With r2SCAN meta-GGA, we obtain for iron monosilicide (FeSi) in Pm-3m (+2% (001) biaxial strain) a density of 6.679 g/cc, a mean nearest-neighbour (NN) spacing of 2.385 Å, a shortest center-to-vertex distance in the Si coordination polyhedron of 2.385 Å, a maximum first-shell bond length around silicon of 2.385 Å and an out-of-plane strain ε⊥ for the (001) orientation of -1.030 %. Experimentally, unstrained FeSi (cubic, P213) has a density of 6.09 g/cm³.